Calculated properties

formula  space group  case  method  remark  result
polar o-Hf0.5Zr0.5O2 co-doped on the cation sublattice with La (6.25%) and Ta (6.25%)  -  stress-free, one quasi-random Hf14Zr14La2Ta2O64 cell, uniform polarization reversal with oxygen crossing the cation planes, through Pbcm  DFT (r2SCAN)  the same calculation in r2SCAN+rVV10 missed its lab check; real films switch at far lower fields  intrinsic coercive field for forward switching, from the steepest slope of the energy path 16.9 MV/cm; backward intrinsic coercive field (maximum-slope estimate from the switching path) 15.9 MV/cm
gaseous YI3  -  name: yttrium triiodide  PBE0-D3(BJ)//ωB97X-D3(BJ)  not checked against measurements; probably a little low, as the bonds to iodine come out too short  vertical electron affinity 1.67 eV; negative-ion vertical detachment energy 1.87 eV
quartz (SiO2)  P3221  interstitial Na atom, charge +1, atom: Si with 4 O at 1.59 to 1.64 Å, 2.9 Å from the defect  r²SCAN ΔSCF  such values missed their lab check; the frozen core may make Si's shifts 10 to 20% too large  Si 2p XPS chemical shift relative to the defect-free host 1.11 eV; initial-state contribution to the Si 2p core-level shift relative to the perfect crystal 1.13 eV; core-hole screening component of the silicon 2p XPS chemical shift vs. the defect-free crystal -0.02 eV
CH3CCH adsorbed on Si-terminated Mo3Si(110)  -  -  optB88-vdW//rev-vdW-DF2  the same calculation in rev-vdW-DF2 missed its lab check on binding energies  Gibbs adsorption energy within the harmonic approximation at 200 °C and 10 Pa -0.82 eV; Gibbs adsorption energy within the harmonic approximation at 300 °C and 10 Pa -0.55 eV; Gibbs adsorption energy within the harmonic approximation at 400 °C and 10 Pa -0.28 eV
non-crystalline InGaZnO4  -  Ga atom (bonded to 4 O; 3.11 Å from the defect) at interstitial H (charge -1; as a hydroxyl; nearest metals Zn at 2.4 Å, Ga at 2.5 Å, Ga at 2.7 Å, Zn at 2.9 Å and Zn at 2.9 Å)  HSE06 on r²SCAN geometries  such values missed their lab check; a learned potential made the glass; it may ionize in a larger cell; metals trap two of the electrons, and in HSE06 such forms are almost never as stable as charge +1  ⁷¹Ga QCC (C_Q) 40.9 MHz
the reaction C2H4* → 2 CH2* on Co/Si-terminated CoSi(100)  -  -  r²SCAN+rVV10//rev-vdW-DF2  not checked against measurements; the slab's lower magnetic state isn't used  energy change of the surface reaction, each species adsorbed on its own 0.63 eV
amorphous TiO2 film surface with an areal OH density of 4.1/nm²  -  reaction O-H* + Ru(tmm)(CO)3 → O-Ru(CO)3(tmm·H)* (Ru(tmm)(CO)3 = tricarbonyl(trimethylenemethane)ruthenium), 1.46 nm² cell  rev-vdW-DF2//r²SCAN+rVV10  not checked against measurements; one patch of a glass that a learned potential made  E(adsorbed products) − E(separated reactants) -1.02 eV
gaseous V(OMe)3  -  name: trimethoxovanadium  PBE0-D3(BJ)//ωB97X-D3(BJ)  the singlet is spin-contaminated, so the true gap may differ much  S–T gap E_singlet − E_triplet (without ZPVE) 0.32 eV
amorphous In-Ga-Zn oxide (In:Ga:Zn = 4:2:3)  -  Zn atom (bonded to 4 O; 2.01 Å from the defect) at an O vacancy holding one H (charge +1; as H on metal; the missing O was bonded to 1 In, 1 Ga and 1 Zn; nearest metals Ga at 2.0 Å, Zn at 2.0 Å, In at 2.2 Å, In at 3.2 Å and In at 3.3 Å)  LAK on r²SCAN geometries  such values missed their lab check; a learned potential made the glass; includes a lasting rearrangement of the glass  nuclear quadrupole coupling constant C_Q of ⁶⁷Zn 36.9 MHz
TaN  P-6m2  WC-type structure, under a constant hydrostatic pressure of 8 GPa, in tension along [0001], other stresses relaxed, stress and strain counted from the hydrostatic state  DFT (r2SCAN)  past the first instability in r2SCAN  length of the most stretched Ta–N bond at 32.5% tensile strain 2.510 angstrom; length of the most stretched Ta–N bond at 35% tensile strain 2.536 angstrom; length of the most stretched Ta–N bond at 37.5% tensile strain 2.559 angstrom
non-resonant production of the fragment ion pair Li⁺ + OH⁻ by electron impact on gaseous Li(OH)  -  -  CCSD(T)//ωB97X-D3(BJ)  not checked against measurements  Eth (thermochemical, 0 K) 8.03 eV
gas-phase dissociative electron attachment e⁻ + Ti(NMe2)2 → Ti(NMe2)⁻ + NMe2  -  -  PBE0-D3(BJ)//ωB97X-D3(BJ)  not checked against measurements  Eth (thermochemical, 0 K) 2.86 eV
gaseous Mn(OH)2  -  name: dihydroxomanganese  CCSD(T)//ωB97X-D3(BJ)  not checked against measurements; spin-contaminated  first vertical ionization energy 10.12 eV; vertical electron affinity 0.57 eV; adiabatic electron affinity Eea 0.69 eV; negative-ion vertical detachment energy 0.82 eV
first transition state in the aqueous cleavage of the Si-O bond of Si(OH)3-OGe(OH)3 (a cluster model of SiGe's oxide) by acid hydrolysis with H3O⁺  -  3 further explicit waters, etchant at 1 mol/L, associative path; at this point: Si-O forms and H transfer  B3LYP-D4/C-PCM  -  Si–O(leaving group) distance 1.793 angstrom; magnitude of the imaginary frequency ν‡ 386 cm-1; forming Si–O bond distance 2.016 angstrom; entering group–reaction centre–leaving group angle 178 deg
TiCl4 adsorbed on bare α-Al2O3(0001)  -  coverage 0.73 per nm², intact  ωB97M-V//r²SCAN+rVV10  not checked against measurements; partly dissociated, with a bond stretched by over 18%  adsorption energy, defined as E(adsorbate/surface) − E(surface) − E(free adsorbate) -3.47 eV
4-layer stack of BN in Ab Ca Ac Ca stacking  -  sites lettered from the bottom, anions in capitals  HSE06 on r²SCAN+rVV10 geometries  not checked against measurements  CBM weight on layer 1 from the bottom 13 %; CBM weight on layer 2 from the bottom 34 %; CBM weight on layer 3 from the bottom 40 %; CBM weight on layer 4 from the bottom 13 %
bare Ru(0001)  -  reaction [C2H5S]* + Hf(NMe2)4 → NMe2* + [C2H5S]Hf(NMe2)3 (Hf(NMe2)4 = tetrakis(dimethylamido)hafnium) at a full inhibitor layer of ethanethiol (bound by EtSH → C2H5S* + ½ H2; 6.3 per nm²), less one molecule per cell,, 1.57 nm² cell  optB88-vdW//r²SCAN+rVV10  not checked against measurements; from a constrained structure, not a true saddle  transition-state level, with the zero of energy at the separated reactants 2.75 eV; activation energy from the adsorbed state 3.57 eV
the aqueous cleavage of the Si-O bond of Si(OH)2F-OSiH3 (a cluster model of SiO2) by water (helped by H2PO4⁻)  -  3 further explicit waters, etchant at 1 mol/L, an alternative to the lowest path found, associative path  ωB97M-V/C-PCM//B3LYP-D4  this method missed its lab check  Gibbs free energy barrier at 25 °C (largest rise from the reactants or any preceding minimum) 54.3 kJ/mol
wurtzite GaN  -  Na-for-Ga substitution, charge -2, no free-carrier scattering, 1e20 defects/cm³  PBEsol (partly with r²SCAN force constants) + T-matrix and Boltzmann transport  the same calculation in r2SCAN missed its lab check on dopants that give free carriers  mean inverse phonon lifetime at 1 THz from the defect mass difference alone 0.021 ns⁻¹; mean inverse phonon lifetime at 1.5 THz from the defect mass difference alone 0.10 ns⁻¹; mean inverse phonon lifetime at 2 THz from the defect mass difference alone 0.32 ns⁻¹; mean inverse phonon lifetime at 3 THz from the defect mass difference alone 1.6 ns⁻¹; mean inverse phonon lifetime at 4 THz from the defect mass difference alone 5.8 ns⁻¹; mean inverse phonon lifetime at 6 THz from the defect mass difference alone 41 ns⁻¹
amorphous indium gallium zinc oxide with an atomic ratio of In:Ga:Zn = 1:3:2  -  Ga atom (bonded to 5 O; 3.95 Å from the defect) at interstitial H (charge -1; as a hydroxyl; nearest metals Zn at 2.6 Å, Ga at 2.6 Å, Ga at 2.7 Å, In at 3.3 Å and In at 3.3 Å)  DFT (r2SCAN)  not checked against measurements; a learned potential made the glass; metals trap two of the electrons, and in HSE06 such forms are almost never as stable as charge +1; without the cell's charged background, about 0.2 eV higher per unit of positive charge; with the core hole its sign may differ  Ga 1s binding energy shift without final-state effects, relative to the Ga average in the defect-free film -0.05 eV; initial-state gallium 1s core-electron binding energy minus that of the same atom without the defect 0.20 eV
clean Ir(111) surface  -  F atom (in F4W; bonded to W; one of 4 alike) of the adsorbed product of the step WF5* → WF4* + F* (earlier: WF6 dissociates at its bond to F), coverage 0.98 per nm²  r²SCAN on r²SCAN+rVV10 geometries  the product may have lower forms  ground-state q_Bader(F) -0.61 e; F Bader charge (core-hole state, incl. hole charge) 0.02 e; Bader electrons gained by the adsorbate upon core-hole creation (overestimates the charge transfer) 0.70; range of initial-state F 1s core-level shifts among like atoms (max − min) 0.11 eV
the gas-phase dissociative ionization e⁻ + nPrNH2 → NH2CH2CH2⁺ (rearranged) + CH3 + 2 e⁻  -  parent molecule: propylamine  ωB97M-V//ωB97X-D3(BJ)  -  Eth (thermochemical, 0 K) 8.97 eV
a 2-atom Re cluster on graphene  -  lowest form found, unreacted with the surface  r²SCAN+rVV10  this method missed its lab check  binding energy per atom relative to isolated adatoms (positive = bound) 2.31 eV; binding energy of one atom to the rest of the adsorbed cluster, relative to an isolated adatom (positive if bound) 4.61 eV; ΔE per atom relative to bulk metal 5.44 eV; mean adsorption energy per atom relative to free atoms (positive = exothermic) 2.52 eV
clean TiN(100)  -  tricarbonyl(1,3-cyclohexadiene)ruthenium adsorbed on a full inhibitor layer of acetic acid (bound by AcOH → C2H3O2* + ½ H2; 5.6 per nm²), 1.78 nm² cell  r²SCAN+rVV10  not checked against measurements; its electronic state is in doubt  molecular ΔE_ads (negative for binding) -0.43 eV